Compound	Space group	Case	Functional	Electronic DOS in a window of about ±0.4 eV centered on the Fermi energy [states/eV per atom]
ZrNbC2	R-3m	W substituting for Nb, 1 in 7	r2SCAN	0.293